Simulation summary

clean (110) facet of W, reaction Hf(NMe2)4 → Hf(NMe2)3* + NMe2* (Hf(NMe2)4 = tetrakis(dimethylamido)hafnium) at a full inhibitor layer of benzoic acid (bound by PhCOOH → C7H5O2* + ½ H2; 2.0 per nm²), 1.48 nm² periodic slab model by r2SCAN+rVV10 (remark: not checked against measurements; the inhibitors move aside, over an unknown barrier) → ETS − E(separated reactants) 1.37 eV, transition-state energy relative to the adsorbed state 2.28 eV, transition-state energy difference between the inhibited and uninhibited surfaces (inhibited − uninhibited, each at its best site) 4.96 eV, final-state energy with products adsorbed, relative to reactants at infinite separation -0.50 eV
clean (110) facet of Cu, reaction Ru(tmm)(CO)3 → Ru(tmm)(CO)2* + CO* (Ru(tmm)(CO)3 = tricarbonyl(trimethylenemethane)ruthenium), 1.08 nm² periodic slab model by rev-vdW-DF2//r2SCAN+rVV10 (remark: r2SCAN+rVV10 missed its lab check on barriers; a higher saddle may lie on the way) → ETS − E(separated reactants) -1.23 eV
amorphous HfO2 with 6.7 OH per nm², reaction [C2H3O2]* + Hf(NO3)4 → NO3* + [C2H3O2]Hf(NO3)3* at a full inhibitor layer of acetic acid (bound by AcOH + OH* → C2H3O2* + H2O; 6.7 per nm²), less one molecule per cell,, 1.19 nm² cell by HSE06-D3(BJ)//r2SCAN+rVV10 (remark: not checked against measurements; from a constrained structure, not a true saddle; one patch of a glass that a learned potential made) → ETS − E(separated reactants) 0.35 eV, transition-state energy relative to the adsorbed state 1.87 eV
clean TiN(100) surface, reaction LaCp3 → La(C5H5)2* + C5H5* (LaCp3 = tris(cyclopentadienyl)lanthanum) at a full inhibitor layer of butanethiol (bound by BuSH → C4H9S* + ½ H2; 5.6 per nm²), less one molecule per cell,, 1.78 nm² periodic slab model by r2SCAN+rVV10 (remark: not checked against measurements; from a constrained structure, not a true saddle; the reference layer relaxed to a lower form) → ETS − E(separated reactants) 4.82 eV, transition-state energy relative to the adsorbed state 5.65 eV, transition-state energy difference between the inhibited and uninhibited surfaces (inhibited − uninhibited, each at its best site) 5.59 eV
clean (0001) facet of Ru, reaction HfCl4 → HfCl3* + Cl* at a full inhibitor layer of 1-octanethiol (bound by OctSH → C8H17S* + ½ H2; 5.7 per nm²), less one molecule per cell,, 1.57 nm² periodic slab model by optB88-vdW//r2SCAN+rVV10 (remark: not checked against measurements; the reference layer relaxed to a lower form; the top may be a constrained point on the way into the layer) → ETS − E(separated reactants) 0.93 eV, transition-state energy difference between the inhibited and uninhibited surfaces (inhibited − uninhibited, each at its best site) 3.18 eV
amorphous SiO₂ film surface with an areal OH density of 4.1/nm², reaction O-H* + Co(iPr-amd)2 → O-Co(iPr-amd)* + HiPr-amd (Co(iPr-amd)2 = bis(N,N'-diisopropylacetamidinato)cobalt) at a full inhibitor layer of (dimethylamino)trimethylsilane (bound by SiMe3(NMe2) + H* → SiC3H9* + C2H7N; 2.8 per nm²), 1.45 nm² periodic slab model by r2SCAN+rVV10 (remark: not checked against measurements; a higher saddle may lie on the way; from a constrained structure, not a true saddle; one patch of a glass that a learned potential made; the slab has a lower form; the true top may be higher) → ETS − E(separated reactants) 1.68 eV, transition-state energy relative to the adsorbed state 2.48 eV, transition-state energy difference between the inhibited and uninhibited surfaces (inhibited − uninhibited, each at its best site) 2.68 eV